Task: estimate the hybrid DFT (HSE06) result for a C_B-S_N pair in c-boron nitride (charge +1, spin 1/2, about C3v symmetry, nucleus: B with 3 N at 1.53 to 1.54 Å and 1 S at 1.77 Å, 3.08 Å from the atom with the most spin, mean of 3 alike) (remark: in a test radical the isotropic part was over 25% off the all-electron value).
Answer: smallest-magnitude principal value of the ¹¹B hyperfine tensor -5.82 MHz, middle ¹¹B hyperfine tensor eigenvalue (ordered by magnitude) -6.74 MHz, largest-magnitude principal value of the ¹¹B hyperfine tensor -7.68 MHz and core-polarization contribution to the ¹¹B isotropic hyperfine coupling constant 0.67 MHz